Computed values

Formula, System, Method, VBM depth below vacuum [eV]
GeC (germanium carbide), two-dimensional structure, HSE06+D3(BJ), 5.3
Si3H, "sheet, with Br for the outermost H", TPSS, 5.2